DFT results

* Sr3ScAs3 in Cmce: r2SCAN+rVV10 m*h,∥c 0.55 m₀, a-axis hole mass mh,a 2.6 m₀, hole effective mass along the b axis 5.7 m₀
* kieserite (MgSO4·H2O): r²SCAN hole mass along an axis tilted 4° from [10−1] 4.4 m₀, hole effective mass along the b axis 6.8 m₀, hole mass along an axis tilted 2° from [101] 13 m₀
* triclinic C16H16N2O in P-1: r2SCAN+rVV10 hole effective mass at 14° from the c axis 5.6 m₀, hole effective mass at 29° from the normal to the bc plane 7.5 m₀, effective mass of holes at 3° to the ac-plane normal 28 m₀
* monoclinic AuCl6InRb in C2: r2SCAN+rVV10 hole effective mass along the b axis 14 m₀, hole effective mass at 2° from the normal to the bc plane 29 m₀
* monoclinic Ca4Cl2Se3 in C2/m: r2SCAN+rVV10 hole effective mass along the b axis 0.54 m₀, a-axis hole mass mh,a 1.2 m₀, hole effective mass perpendicular to the ab plane 24 m₀
* trigonal O6RuScTi in P-31c: r²SCAN in-plane (ab) hole effective mass 9.2 m₀, m*h,∥c 7.3 m₀
* GeO2 in I-42d: r²SCAN in-plane (ab) hole effective mass 5.8 m₀, m*h,∥c 4.5 m₀
* triclinic C7H8BrNO in P-1: r2SCAN+rVV10 effective hole mass along a direction 10 degrees from the crystallographic b axis 8.3 m₀
* monoclinic ordered In0.5Ga0.5F2 in C2/m: r²SCAN hole effective mass along the b axis 1.6 m₀, a-axis hole mass mh,a 1.9 m₀
* monoclinic Br5Rb3Tl2 in C2/m: r2SCAN+rVV10 hole effective mass along the b axis 1.8 m₀, hole effective mass at 2° from the c axis 7.1 m₀, hole effective mass at 2° from the normal to the bc plane 25 m₀
* monoclinic Na5PuS5 in C2/m: r²SCAN hole effective mass along the b axis 4.0 m₀, hole mass along an axis tilted 13° from [10−1] 5.8 m₀, hole mass along an axis tilted 16° from [101] 9.7 m₀
* orthorhombic CuNa2P in Cmcm: r²SCAN m*h,∥c 0.48 m₀, a-axis hole mass mh,a 0.94 m₀, hole effective mass along the b axis 1.5 m₀
* rhombohedral Cl6MnNa2Sr in R3: r2SCAN+U+rVV10 in-plane (ab) hole effective mass 10 m₀, m*h,∥c 8.2 m₀
* rhombohedral CaO6Y2Zr in R3: r²SCAN in-plane (ab) hole effective mass 6.3 m₀, m*h,∥c 8.1 m₀
* tetragonal Cs3F6Gd in I4/m: r²SCAN in-plane (ab) hole effective mass 10 m₀, m*h,∥c 7.3 m₀
* hexagonal MoSe2Te2W in P-6m2: r2SCAN+rVV10 in-plane (ab) hole effective mass 0.93 m₀, m*h,∥c 11 m₀
* monoclinic AgBrI2Rb4 in P2/m: r2SCAN+rVV10 hole effective mass along the b axis 0.89 m₀, hole effective mass at 5 degrees from the crystallographic a direction 11 m₀
* rhombohedral AcLaN2 in R-3m: r²SCAN in-plane (ab) hole effective mass 0.65 m₀, m*h,∥c 0.66 m₀
* monoclinic Zn(H2PO2)2·H2O in P21/c: r²SCAN hole effective mass at 22° from the normal to the bc plane 1.8 m₀, hole effective mass along the b axis 2.3 m₀, hole mass along an axis tilted 8° from [10−1] 21 m₀
* monoclinic BF3OSr in P21/c: r²SCAN hole effective mass at 20° from the normal to the bc plane 5.6 m₀, hole effective mass at 20° from the c axis 9.3 m₀, hole effective mass along the b axis 20 m₀
* orthorhombic Nb6O16Sr in Amm2: r²SCAN a-axis hole mass mh,a 1.3 m₀, m*h,∥c 7.6 m₀, hole effective mass along the b axis 8.5 m₀
* RbCo2PdBr8 in P-1: r2SCAN+U+rVV10 hole mass along an axis tilted 16° from [1−1−1] 1.1 m₀, effective hole mass along a direction 29 degrees from the crystallographic b axis 2.4 m₀, hole mass along an axis tilted 21° from [1−11] 5.7 m₀
* TlNpNbO6 in P-31c: r²SCAN in-plane (ab) hole effective mass 5.8 m₀, m*h,∥c 1.6 m₀
* tetragonal CuI4Li2 in P-42m: r2SCAN+rVV10 in-plane (ab) hole effective mass 2.2 m₀, m*h,∥c 5.3 m₀
* CaMnO2 in Pmmn: r2SCAN+U a-axis hole mass mh,a 2.1 m₀, m*h,∥c 5.7 m₀
* C15H12N4OS in P-1: r2SCAN+rVV10 a-axis hole mass mh,a 2.5 m₀, hole effective mass at 14° from the normal to the ab plane 32 m₀
* Cs3Hg2F9 in P-3m1: r²SCAN in-plane (ab) hole effective mass 2.1 m₀, m*h,∥c 15 m₀
* triclinic C12H16O5 in P-1: r2SCAN+rVV10 effective hole mass along a direction 2 degrees from the crystallographic b axis 0.92 m₀, hole effective mass at 12° from the normal to the ab plane 18 m₀
* orthorhombic BiFO6Ta2 in Imma: r²SCAN hole effective mass along the b axis 2.9 m₀, m*h,∥c 5.8 m₀, a-axis hole mass mh,a 8.9 m₀
* monoclinic K3La2O6Pr in C2/m: r²SCAN hole effective mass at 3 degrees from the crystallographic a direction 2.6 m₀, hole effective mass along the b axis 2.8 m₀, hole effective mass at 3° from the normal to the ab plane 16 m₀
* monoclinic Ce2K3Se6Zr in C2/m: r2SCAN+rVV10 hole effective mass along the b axis 2.3 m₀, hole mass along an axis tilted 9° from [101] 9.8 m₀, hole mass along an axis tilted 13° from [10−1] 29 m₀
* CsSbBr6 in C2/m: r2SCAN+rVV10 m*h,∥c 0.83 m₀, hole effective mass along the b axis 10 m₀, hole effective mass perpendicular to the bc plane 30 m₀